Task: estimate the HSE06 result for hexagonal Ca-Mg-In compound Ca3Mg3In2 in P-62m (remark: doubtful: it includes the strain energy of another functional's geometry).
Answer: formation energy -0.22 eV/atom